ordered Mg0.375Cd0.375Zn0.25S [P-4, no. 81], v(Zn)^{×} center (site 1 of 2), 32-atom cell, μi = μi(pure element) by DFT (PBEsol) (remark: doubtful) -> formation energy 4.56 eV
CmPd3 [Pm-3m], (111) surface, 4.7 Å film by DFT (PBEsol) (remark: not the ground state) -> average nearest-neighbor distance ⟨dNN⟩ 2.773 angstrom, distance between the top and bottom atomic planes of the slab 2.648 angstrom, smallest interatomic separation 2.733 angstrom